Calculated properties

Within r²SCAN+rVV10, ordered CdTe0.25Se0.75 (#25) is found to have a density ρ of 5.66 g/cm3, an E_compound − E_competing phases of 8 meV/atom and an energy of cohesion of 2.66 eV per atom.
Within r²SCAN+rVV10, Sc5Hf5Si6 (#38) is found to have a density ρ of 7.07 g/cm3, an E_compound − E_competing phases of 54 meV/atom, an energy of cohesion of 5.99 eV per atom and a density of states at the Fermi energy of 0.71 per eV per atom.
ZrCoGa5 (#123) was studied in DFT (PBEsol), where its density ρ equals 7.58 g/cm3, its E_compound − E_competing phases equals -17 meV/atom and its density of states at the Fermi energy equals 0.35 per eV per atom.
TiVCu2 (#129) was studied in DFT (r2SCAN), where its density ρ equals 7.08 g/cm3, its E_compound − E_competing phases equals 54 meV/atom, its energy of cohesion equals 4.33 eV per atom and its density of states at the Fermi energy equals 0.78 per eV per atom.
Within DFT (r2SCAN), alpha-MoSi2 (I4/mmm) is found to have a density ρ of 6.30 g/cm3, an E_compound − E_competing phases of -149 meV/atom, an energy of cohesion of 5.46 eV per atom and a density of states at the Fermi energy of 0.07 per eV per atom. In experiments on MoSi2 (I4/mmm), the density is 6.24 g/cm³ (tetragonal, X-ray density).
Na2MnCr2O6 (#63) was studied in r²SCAN+U, where its density ρ equals 4.15 g/cm3 and its E_compound − E_competing phases equals 6 meV/atom.
Within r²SCAN+rVV10, LaPdGa6 (P4/mmm) is found to have a density ρ of 7.36 g/cm3, an E_compound − E_competing phases of -18 meV/atom, an energy of cohesion of 3.95 eV per atom and a density of states at the Fermi energy of 0.29 per eV per atom.
Within DFT (r2SCAN), ZrNb3 (Immm) is found to have a density ρ of 8.02 g/cm3, an E_compound − E_competing phases of 72 meV/atom, an energy of cohesion of 6.18 eV per atom and a density of states at the Fermi energy of 1.52 per eV per atom.
Within r²SCANh, Sr16Ni15IrO48 (#8) is found to have a density ρ of 5.58 g/cm3 and an E_compound − E_competing phases of 18 meV/atom.
Within r²SCAN+rVV10, In2BiTe (#123) is found to have a density ρ of 7.89 g/cm3, an E_compound − E_competing phases of 32 meV/atom, an energy of cohesion of 2.79 eV per atom and a density of states at the Fermi energy of 0.36 per eV per atom.
Within r²SCAN+rVV10, AgBi2Te4 (#166) is found to have a density ρ of 7.89 g/cm3, an E_compound − E_competing phases of 39 meV/atom, an energy of cohesion of 2.78 eV per atom and a density of states at the Fermi energy of 0.71 per eV per atom.
Within DFT (PBEsol), alpha-Ta5Si3 (I4/mcm) is found to have a density ρ of 13.17 g/cm3, an E_compound − E_competing phases of 41 meV/atom and a density of states at the Fermi energy of 0.48 per eV per atom. Experimentally, it has a density of 13.06 g/cm³ (X-ray).